{"formula": "outward diffusion of F at the Si-terminated ZrSi2(021) surface", "case": "axes c < a < b, the most weakly bound atom of an adsorbed layer of 4.9 F atoms/nm² (3 per cell), with the others left on the surface, from its most stable site 2.58 to 5.16 Å deep to that up to 2.58 Å deep", "xc": "BEEF-vdW + harmonic transition-state theory on rescaled rev-vdW-DF2 geometries and vibrations", "remark": "not checked against measurements; the saddle leads to a state with another adatom moved", "log10 of the rate constant in s⁻¹ (200 °C)": 8.2, "log10 of the rate constant in s⁻¹ (300 °C)": 9.0, "log10 of the rate constant in s⁻¹ (400 °C)": 9.6}